Calculated properties

DFT-r2SCAN run on ZrGe (#63) finished: density = 7.25 g/cm3, energy above the lowest-energy combination of other phases = 13 meV atom⁻¹, cohesive energy E_c = 5.64 eV atom⁻¹, electronic density of states at the Fermi level N(E_F) = 0.30 per eV per atom
r²SCAN+rVV10 run on Sc3Cd3CN (#156) finished: V/N = 17.1 Å³ per atom
DFT-r2SCAN run on ThPdAl (#189) finished: formation energy from the elements = -0.83 eV atom⁻¹
DFT-r2SCAN run on CsVO2(SeO3) (#4) finished: formation energy from the elements = -1.90 eV atom⁻¹
r²SCAN+rVV10 run on Ti5AlC3H (R3m) finished: energy above the lowest-energy combination of other phases = 33 meV atom⁻¹, electronic density of states at the Fermi level N(E_F) = 0.46 per eV per atom
DFT-r2SCAN run on KAl(SO4)2 (#147) finished: computed bandgap = 6.90 eV
HSE06+D3 run on ordered AgGaTe0.5Se1.5 (#5) finished: computed min. direct gap = 1.46 eV, density = 5.93 g/cm3, energy above the lowest-energy combination of other phases = 18 meV atom⁻¹
DFT-r2SCAN run on Li2ZrF6 (#15) finished: optical permittivity ε_opt = 2.42, lowest optical phonon frequency = 102 cm^-1, highest Γ-point phonon frequency including LO–TO splitting = 684 cm^-1, greatest of the three principal refractive indices = 1.58, max. principal BEC of Zr = 5.08 e